Simulation summary

We ran PBE+D3(BJ) on Cu2Au2O5 [P-3m1] and found that its theoretical band gap is 0.00 eV.